Experimentally, NaNbO3 (Pbcm) has a formation enthalpy of -1315.9 kJ/mol, or -2.7277 eV/atom (298 K). According to RPBE, P-phase sodium niobium oxide (No. 57) has an E_f of -2.4 eV per atom.
At the r2SCAN meta-GGA level, BaNd2ZnO5 (I4/mcm) shows an E_f of -3.0 eV per atom.